DFT results

crystal & system & method & remark & result \\
\hline
a-In–Ga–Zn–O with cation ratio In:Ga:Zn = 2:1:2 & In atom (bonded to 5 O; 2.52 Å from the defect) at an O vacancy with one H 3.2 Å away (charge -1; as H on metal; the missing O was bonded to 1 In, 1 Ga and 2 Zn; the metals nearest to the vacant site are Ga at 1.5 Å, In at 1.9 Å, Zn at 2.2 Å, In at 3.0 Å and In at 3.6 Å) & HSE06 on r²SCAN geometries & such values missed their lab check, which had only other elements; a learned potential made the glass; metals trap two of the electrons, and in HSE06 such forms are almost never as stable as charge +1; the sign means little, as η is near 1 & quadrupole coupling C_Q of ¹¹⁵In -350 MHz \\
amorphous In-Zn mixed oxide with a molar In-to-Zn ratio of 5:1 & In atom (bonded to 6 O at 2.09 to 2.33 Å), defect-free quenched configuration #6 & r²SCAN with semicore states & such values missed their lab check, which had only other elements; a learned potential made the glass; the sign means little, as η is near 1 & quadrupole coupling C_Q of ¹¹⁵In 202 MHz \\
a-In–Ga–Zn–O with cation ratio In:Ga:Zn = 1:3:6 & In atom (bonded to 5 O; 2.79 Å from the defect) at interstitial H (charge -1; as H on metal; nearest metals Zn at 1.7 Å, Ga at 1.9 Å, Ga at 2.8 Å, In at 2.8 Å and Zn at 2.9 Å) & DFT-r2SCAN & such values missed their lab check, which had only other elements; a learned potential made the glass; usually not the lowest form at this charge & quadrupole coupling C_Q of ¹¹⁵In -100 MHz; field-gradient asymmetry η 0.73 \\
amorphous In$_{2}$O$_{3}$ & In atom (bonded to 5 O at 2.02 to 2.32 Å), defect-free quenched configuration #5 & r²SCAN with semicore states & such values missed their lab check, which had only other elements; a learned potential made the glass & quadrupole coupling C_Q of ¹¹⁵In -337 MHz \\
amorphous In-Ga mixed oxide with a molar In-to-Ga ratio of 1:1 & In atom (neighbours O at 2.00, 2.03, 2.06 and 2.09 Å; nearest metal Ga at 3.23 Å; 2.26 Å from the defect) at an O vacancy (charge +2; the missing O was bonded to 3 In and 1 Ga; nearest metals In at 2.3 Å, Ga at 2.4 Å, In at 2.6 Å, In at 2.8 Å and In at 3.8 Å) & HSE06 on r²SCAN geometries & such values missed their lab check, which had only other elements; a learned potential made the glass & quadrupole coupling C_Q of ¹¹⁵In -258 MHz; field-gradient asymmetry η 0.85 \\
amorphous In-Zn mixed oxide with a molar In-to-Zn ratio of 2:1 & In atom (bonded to 5 O at 2.06 to 2.24 Å), defect-free quenched configuration #4 & LAK on r²SCAN geometries & such values missed their lab check, which had only other elements; a learned potential made the glass & quadrupole coupling C_Q of ¹¹⁵In 344 MHz \\
amorphous In-Zn oxide (In:Zn = 1:1) & In atom (neighbours O at 2.07, 2.07, 2.07 and 2.13 Å; nearest metal Zn at 3.22 Å; 2.13 Å from the defect) at an O vacancy (charge +2; the missing O was bonded to 2 In and 2 Zn; nearest metals In at 2.1 Å, In at 2.2 Å, Zn at 2.4 Å, Zn at 2.7 Å and Zn at 3.3 Å) & DFT-r2SCAN & such values missed their lab check, which had only other elements; a learned potential made the glass & quadrupole coupling C_Q of ¹¹⁵In -263 MHz; field-gradient asymmetry η 0.82 \\
amorphous In-Ga mixed oxide with a molar In-to-Ga ratio of 2:1 & In atom (bonded to 5 O; to 6 O without the defect; 2.23 Å from the defect) at an O vacancy (charge +2; the missing O was bonded to 2 In and 2 Ga; nearest metals In at 2.1 Å, Ga at 2.2 Å, In at 2.2 Å, Ga at 2.5 Å and Ga at 3.7 Å) & LAK on r²SCAN geometries & such values missed their lab check, which had only other elements; a learned potential made the glass; the sign means little, as η is near 1 & quadrupole coupling C_Q of ¹¹⁵In 256 MHz \\
a-In–Ga–Zn–O with cation ratio In:Ga:Zn = 10:1:1 & In atom (bonded to 5 O at 2.11 to 2.21 Å), defect-free quenched configuration #7 & r²SCAN with semicore states & such values missed their lab check, which had only other elements; a learned potential made the glass & quadrupole coupling C_Q of ¹¹⁵In 210 MHz \\
a-In–Ga–Zn–O with cation ratio In:Ga:Zn = 5:1:6 & In atom (bonded to 5 O at 2.10 to 2.21 Å), defect-free quenched configuration #7 & LAK on r²SCAN geometries & such values missed their lab check, which had only other elements; a learned potential made the glass & quadrupole coupling C_Q of ¹¹⁵In 128 MHz \\
amorphous In-Ga mixed oxide with a molar In-to-Ga ratio of 1:5 & In atom (bonded to 6 O; 3.89 Å from the defect) at an O vacancy (charge 0; the missing O was bonded to 1 In and 2 Ga; nearest metals Ga at 1.5 Å, Ga at 1.7 Å, In at 2.2 Å, Ga at 3.5 Å and Ga at 3.6 Å) & DFT-r2SCAN & such values missed their lab check, which had only other elements; a learned potential made the glass & quadrupole coupling C_Q of ¹¹⁵In 252 MHz; field-gradient asymmetry η 0.58 \\
amorphous In-Zn mixed oxide with a molar In-to-Zn ratio of 1:3 & In atom (bonded to 6 O; 3.99 Å from the defect) at an O vacancy holding one H (charge -1; as H on metal; the missing O was bonded to 3 In and 1 Zn; nearest metals In at 1.6 Å, In at 2.0 Å, Zn at 2.3 Å, In at 2.7 Å and In at 3.6 Å) & LAK on r²SCAN geometries & such values missed their lab check, which had only other elements; a learned potential made the glass; it may ionize in a larger cell; metals trap two of the electrons, and in HSE06 such forms are almost never as stable as charge +1 & quadrupole coupling C_Q of ¹¹⁵In -197 MHz \\